Calculations on Zr4Al11Ge (space group Pmmm) with r2SCAN meta-GGA yield an electron–phonon coupling constant λ of 0.29, a share of the total EPC constant due to the three lowest-frequency phonon branches of 12 %, a critical temperature for superconductivity of 0.00 K, an anisotropic Tc of 0.00 K, a renormalized Sommerfeld coefficient γ0(1 + λep) of 15 mJ/(K² mol of formula units) and a N_↑(EF) + N_↓(EF) of 0.30 per eV per atom.